Calculated properties

Cs2SrCdAs2 (P-4m2), substitutional germanium impurity at the arsenic site (Ge(As)), 1/16 substitution | PBEsol+D3(BJ) | calculated widest gap near the Fermi level 0.289 eV | calculated gap between filled and empty levels 0.289 eV
Rb2PdHg2Cl8 (C2/m), neutral antisite palladium on the mercury sublattice (Pd(Hg)), 26 atoms per supercell | r²SCAN | calculated widest gap near the Fermi level 1.653 eV | calculated gap between filled and empty levels 1.653 eV